Computed values

compound & space group & method & result \\
\hline
Nb$_3$Pb$_2$Rh$_2$ & I4/mmm & r2SCAN+rVV10 & heat of formation -0.09 eV/atom \\
Ni6BC & P21/m & r²SCAN & total magnetic moment per atom 0.00 Bohr magnetons per atom \\